DFT results

Tl₂Cu₂ZrS₄ in C2/m / HISS / calculated maximum gap around the Fermi energy 1.381 eV / calculated occupied-unoccupied gap 1.381 eV
Ba3SiO5 in P-43m, neutral O vacancy (4-fold site), 36-atom cell / GW (G₀W₀@HSE06) / calculated maximum gap around the Fermi energy 4.029 eV / calculated occupied-unoccupied gap 4.029 eV